Computed values

Bi5Fe2O12 (C2/m) by r2SCAN+U => shear modulus 42 GPa, modulus of elasticity 114 GPa
AsHgP (R3m) by r2SCAN+rVV10 => shear modulus 15 GPa, modulus of elasticity 39 GPa